With PBE, we obtain for alpha-quartz germanium dioxide (space group P3<sub>2</sub>21, No. 154) a ρ<sub>calc</sub> of 4.032 g cm⁻³, an average nearest-neighbour interatomic distance of 1.766 angstrom, a cell parameter a of 5.088 angstrom, a c-axis lattice parameter of 5.766 angstrom and a Ge-site bond length averaged over the 4 nearest neighbours of 1.768 angstrom. When it is measured, the density is 4.23 g/cm³ (hexagonal, 298 K) and a = 4.99, c = 5.65 Å (α, quartz type (C8)).
Calculations on alpha-hafnium with MS2 yield a DOS within ~0.2 eV of E<sub>F</sub> of 0.735 states/eV per atom and a mean carrier speed at the Fermi energy of 3.859 10⁵ m/s.
With PBE, we obtain for Ag2Tl2AsCl (space group Pmn21) a cell parameter a of 4.576 angstrom, a unit-cell parameter b of 9.209 angstrom, a c-axis lattice parameter of 8.292 angstrom, a ρ<sub>calc</sub> of 6.985 g cm⁻³, an average nearest-neighbour interatomic distance of 2.688 angstrom and a smallest first-neighbour distance of silver of 2.433 angstrom.
Calculations on Zn3SSeTe (space group P3m1) with MACE-MPA-0 (machine-learned potential) yield a C<sub>44</sub> of 19.08 GPa, a Hill-averaged Poisson ratio of 0.308, a polycrystalline longitudinal sound velocity of 4.060 km/s, a transverse acoustic velocity v<sub>T</sub> in polycrystalline form of 2.137 km/s and an elastic Debye temperature θ<sub>D</sub> of 245.2 K.